First-principles data

1. Mg3ZnGe2O8 (Cm): rigid-ion Morse (force field) (remark: doubtful: the cell and its end members may not have kept one structure) energy of mixing from Mg2GeO4 and Zn2GeO4 in the Cmc21 structure 4.846 meV/atom